Y3PS2 [C2/m], Immm order by DFT-PBEsol -> density of states within about 0.4 eV of the Fermi level 0.359 states/eV per atom
Hf11Ru [Immm] by DFT-r2SCAN -> density of states within about 0.4 eV of the Fermi level 0.960 states/eV per atom